Computed values

At the GGA-PBEsol level, Si vacancy in CaSi (Cmcm) (remark: the same calculation in r2SCAN missed its lab check on diffusion in compounds) shows an effective formation energy (stoichiometric crystal at 300 °C) of 1.58 eV.

At the r²SCAN level, the Sc vacancy defect on the CrB-type ScSi(010) surface terminated by both Sc and Si atoms (lowest-energy termination, no surface reconstruction) (remark: not checked against measurements; uses lower magnetic states in which it wasn't relaxed) shows an effective formation energy (against the bulk, stoichiometric crystal at 300 °C) of 0.61 eV.

At the GGA-PBEsol level, the Al_i defect in Al6Re (Cmcm) (remark: not checked against measurements) shows an effective formation energy (stoichiometric crystal at 300 °C) of 1.35 eV.

At the r²SCAN level, the La_i defect in Al2La (Fd-3m) (remark: not checked against measurements; its lowest form is La on Al's site plus Al interstitial) shows an effective formation energy (stoichiometric crystal at 300 °C) of 4.25 eV and a binding energy (positive if they attract) (La on Al's site and Al interstitial) of 0.70 eV.

According to RPBE, complex of one Al atom on an Ni site and one Ni vacancy in Al3Ni (Pnma) (remark: the same calculation in r2SCAN missed its lab check on diffusion in compounds) has an effective formation energy (stoichiometric crystal at 300 °C) of 2.36 eV.

According to r²SCAN, the silicon vacancy on the silicon-terminated (0001) face of CaSi2 (R-3m) (lowest-energy termination, no surface reconstruction) (remark: not checked against measurements; this ideal face wouldn't be stable in equilibrium) has an effective formation energy (against the bulk, stoichiometric crystal at 300 °C) of 1.08 eV.

According to RPBE, the AuAl(10-1) surface Al vacancy (P21/m, Al/Au-terminated) (ideally cleaved surface, lowest-energy termination, cell angle β = 92°) (remark: not checked against measurements; a lower form of the defect may exist; may depend on the cell's size; this ideal face wouldn't be stable in equilibrium) has an effective formation energy (against the bulk, stoichiometric crystal at 300 °C) of 0.58 eV.

At the r²SCAN level, Al on Y's site paired with one Y vacancy in Al3Y (P63/mmc) (remark: this method missed its lab check on diffusion in compounds) shows an effective formation energy (stoichiometric crystal at 300 °C) of 3.19 eV.